Computed values

ZrO₂ with the monoclinic P21/c structure and 12.5% cationic substitution by Ti, epitaxially strained to the (001) plane of the polar phase at -2% biaxial strain, in its own lowest-energy orientation, single Zr₂₈Ti₄O₆₄ SQS by HSE06 on r²SCAN+rVV10 geometries (remark: not checked against measurements) => energy relative to the polar Pca21 film -56.4 meV per formula unit
tetragonal (P42/nmc) Hf₀.₅Zr₀.₅O₂ doped with 12.5 at.% Ti (cation basis), epitaxially strained to the (001) plane of the polar phase at 0% biaxial strain, in its own lowest-energy orientation, single Hf₁₄Zr₁₄Ti₄O₆₄ SQS by HSE06 on r²SCAN+rVV10 geometries (remark: the same calculation in r2SCAN+rVV10 missed its lab check; the tetragonal cell is distorted, and is tetragonal only on average) => energy relative to the polar Pca21 film 14.7 meV per formula unit
antipolar orthorhombic Pbca Hf₀.₅Zr₀.₅O₂ with a strontium cation fraction of 3.12% and a compensating oxygen-vacancy concentration of 1.56% of O sites, epitaxially strained to the (001) plane of the polar phase at +1% biaxial strain, in its own lowest-energy orientation, single Zr₁₆Hf₁₅SrO₆₃ SQS by r²SCAN (remark: not checked against measurements) => energy relative to the polar Pca21 film -17.2 meV per formula unit
Ba-doped tetragonal (P42/nmc) Hf₀.₅Zr₀.₅O₂ with Ba on 6.25% of cation sites and compensating vacancies on 3.12% of O sites, epitaxially strained to the (111) plane of the polar phase at 0% biaxial strain, in its own lowest-energy orientation, single Hf₁₅Zr₁₅Ba₂O₆₂ SQS by r²SCAN+rVV10 (remark: this method missed its lab check; the tetragonal cell is distorted, and is tetragonal only on average) => energy relative to the polar Pca21 film 3.3 meV per formula unit
P42/nmc-phase ZrO₂ with 3.12% O-site vacancies left uncompensated, in-plane lattice fixed to that of the (111)-oriented polar phase under +2% biaxial strain, own lowest-energy orientation, Zr₃₂O₆₂ supercell by LDA (remark: the same calculation in r2SCAN+rVV10 missed its lab check) => energy relative to the polar Pca21 film 5.0 meV per formula unit
Hf₀.₅Zr₀.₅O₂ + 6.25 at.% Y + 6.25 at.% Ta (cation basis), orthorhombic Pbca, antipolar, epitaxially strained to the (001) plane of the polar phase at 0% biaxial strain, in its own lowest-energy orientation, single Hf₁₄Zr₁₄Y₂Ta₂O₆₄ SQS by r²SCAN+rVV10 (remark: not checked against measurements) => energy relative to the polar Pca21 film -15.6 meV per formula unit
monoclinic (P21/c) HfO2 with Al on 6.25% of the cation sites and Ta on 6.25% of the cation sites, clamped to the polar phase's (001) plane at 0% biaxial strain, in its own lowest orientation, one quasi-random Hf28Al2Ta2O64 cell by PBEsol (remark: not checked against measurements) => energy relative to the polar Pca21 film -45.6 meV per formula unit
antipolar orthorhombic (Pbca) HfO2 with uncompensated vacancies on 3.12% of the O sites, clamped to the polar phase's (111) plane at +2% biaxial strain, in its own lowest orientation, Hf32O62 cell by HSE06 on r²SCAN+rVV10 geometries (remark: not checked against measurements) => energy relative to the polar Pca21 film -4.9 meV per formula unit